[optB86b-vdW on r2SCAN geometries] NTa in P-62m, vanadium interstitial (remark: not checked against measurements; may not be converged with the cell's size): E_sol(V) vs. bulk V = 7.43 eV
[optB86b-vdW on r2SCAN geometries] Pd2Si in P-62m, Ge at the Si position (Ge_{Si}), most favorable crystallographically distinct site (remark: not checked against measurements): defect formation energy of dissolved Ge, chemical potentials fixed by bulk Ge and bulk Si = 0.35 eV
[r2SCAN+rVV10 on r2SCAN geometries] interstitial Ru in amorphous WO3, q = +4, EF = Eg/2 above the VBM, average of the lowest-energy sites of all cells (remark: not checked against measurements; a learned potential made the glass; the glass settled further in some cells): E_sol vs. bulk Ru = -1.31 eV, solution energy (atomic Ru reference) = -7.98 eV
[r2SCAN on r2SCAN+rVV10 geometries] amorphous TiSi2O6, one CO2 molecule, at one cell's lowest site, centred 3.05 Å from the nearest atom of the undisturbed glass, closest contact O to O 3.04 Å (remark: not checked against measurements; a learned potential made the glass; for the intact gas, which may also react with the glass): ΔE_sol (free gas → dissolved state, negative if exothermic) = -0.20 eV
[PBEsol on r2SCAN geometries] N6Ta5 in P6_3/mcm, In at the N position (In_{N}) (remark: not checked against measurements): solution energy of In relative to bulk In and N2 = 6.01 eV
[RPBE on r2SCAN geometries] N3Nb4 in I4/mmm, Sn at the Nb position (Sn_{Nb}), lowest of the nonequivalent sites, elemental-reference or zero-vacancy-energy bounds for the rich limits, equilibrium with other compounds disregarded (remark: not checked against measurements): solution energy of Sn under Nb-rich conditions, relative to bulk Sn = 4.12 eV, solution energy of Sn under N-rich conditions, relative to bulk Sn = 2.75 eV
[r2SCAN on r2SCAN+rVV10 geometries] amorphous InGaZnO4, one N2 molecule, at one cell's lowest site, centred 2.12 Å from the nearest atom of the undisturbed glass, closest contact N to Zn 2.06 Å (remark: not checked against measurements; a learned potential made the glass; bonds of the glass change): ΔE_sol (free gas → dissolved state, negative if exothermic) = 1.38 eV
[PBEsol on r2SCAN geometries] interstitial Mo in amorphous Y2Si2O7, q = 0, average of the lowest-energy sites of the cells (remark: not checked against measurements; a learned potential made the glass): E_sol vs. bulk Mo = 4.35 eV, solution energy (atomic Mo reference) = -2.77 eV
[optB86b-vdW on r2SCAN geometries] Ni2Si in Pnma, Ca on Si's site, rich limits set by the pure elements or spontaneous vacancies, ignoring other compounds (remark: not checked against measurements): solution energy of Ca under Ni-rich conditions, relative to bulk Ca = 0.77 eV, solution energy of Ca under Si-rich conditions, relative to bulk Ca = 2.38 eV
[r2SCAN] AlMo3 in Pm-3n, W at the Mo position (W_{Mo}), chemical-potential range limited by precipitation of the pure elements or by vacancies forming spontaneously, without other compounds as competing phases (remark: not checked against measurements): solution energy of W under Mo-rich conditions, relative to bulk W = 0.23 eV, solution energy of W under Al-rich conditions, relative to bulk W = -0.11 eV
[optB86b-vdW on r2SCAN geometries] MoC in P-6m2, interstitial Ga (remark: not checked against measurements): E_sol(Ga) vs. bulk Ga = 7.08 eV
[PBE0-D3(BJ) on r2SCAN+rVV10 geometries] a-GeSe2, one Cl2 molecule, at the minimum-energy site of one simulation cell, centre 2.97 Å from the closest atom of the guest-free glass, closest contact Cl···Se = 2.90 Å (remark: not checked against measurements; a learned potential made the glass; for the intact gas, which may also react with the glass): ΔE_sol (free gas → dissolved state, negative if exothermic) = -0.30 eV
[r2SCAN] CTa in Fm-3m, Re interstitial (Re_{i}) (remark: not checked against measurements): E_sol(Re) vs. bulk Re = 10.56 eV
[r2SCAN] Al2Pt in Fm-3m, Cu at the Al position (Cu_{Al}), chemical-potential range limited by precipitation of the pure elements or by vacancies forming spontaneously, without other compounds as competing phases (remark: not checked against measurements): solution energy of Cu under Pt-rich conditions, relative to bulk Cu = 0.00 eV, solution energy of Cu under Al-rich conditions, relative to bulk Cu = 1.45 eV
[PBEsol on r2SCAN geometries] Al2Cu in I4/mcm, Re at the Cu position (Re_{Cu}), chemical-potential range limited by precipitation of the pure elements or by vacancies forming spontaneously, without other compounds as competing phases (remark: not checked against measurements): solution energy of Re under Cu-rich conditions, relative to bulk Re = 0.64 eV, solution energy of Re under Al-rich conditions, relative to bulk Re = 0.12 eV
[PBEsol on r2SCAN geometries] interstitial Mg in amorphous NbN, starting positions at the largest voids, after relaxation, mean over sites (remark: not checked against measurements; a learned potential made the glass; an estimate, as the glass settled further at some sites; the glass settled further at some sites): E_sol vs. bulk Mg = 0.07 eV
[r2SCAN] Si2Zr in Cmcm, Ir at the Si position (Ir_{Si}), most favorable crystallographically distinct site (remark: not checked against measurements): defect formation energy of dissolved Ir, chemical potentials fixed by bulk Ir and bulk Si = -0.27 eV
[r2SCAN] Si2Ti in Fddd, Sb interstitial (Sb_{i}) (remark: not checked against measurements; it pushes an atom of Si off its site): E_sol(Sb) vs. bulk Sb = 3.27 eV
[RPBE on r2SCAN geometries] AlN2Ti in I4_1/amd, Fe at the Al position (Fe_{Al}), ordered alloy (remark: not checked against measurements): defect formation energy of dissolved Fe, chemical potentials fixed by bulk Fe and bulk Al = 1.85 eV
[PBEsol on r2SCAN geometries] NNb2 in P-31m, Pt at the Nb position (Pt_{Nb}), chemical-potential range limited by precipitation of the pure elements or by vacancies forming spontaneously, without other compounds as competing phases (remark: not checked against measurements): solution energy of Pt under Nb-rich conditions, relative to bulk Pt = 2.52 eV, solution energy of Pt under N-rich conditions, relative to bulk Pt = 0.91 eV
[PBEsol on r2SCAN geometries] NTa2 in P-31m, Ga interstitial (Ga_{i}) (remark: not checked against measurements; it pushes an atom of N off its site): E_sol(Ga) vs. bulk Ga = 5.45 eV
[DD-PBE0 on r2SCAN geometries] interstitial Sc impurity in carbon-doped silicon oxide (SiCOH) with 2 CH3 per 3 Si, q = 0, average of the lowest-energy sites of the cells (remark: not checked against measurements; the glass is a bond-switching model): solution energy (atomic Sc reference) = -2.17 eV
[RPBE on r2SCAN geometries] Mo2C in Pbcn, Ge on C's site, rich limits set by the pure elements or spontaneous vacancies, ignoring other compounds (remark: not checked against measurements): solution energy of Ge under Mo-rich conditions, relative to bulk Ge = 3.74 eV, solution energy of Ge under C-rich conditions, relative to bulk Ge = 4.28 eV
[r2SCAN] NiSi2 in Fm-3m, Pt at the Si position (Pt_{Si}), chemical-potential range limited by precipitation of the pure elements or by vacancies forming spontaneously, without other compounds as competing phases (remark: not checked against measurements; may not be converged with the cell's size): solution energy of Pt under Ni-rich conditions, relative to bulk Pt = -1.53 eV, solution energy of Pt under Si-rich conditions, relative to bulk Pt = -1.37 eV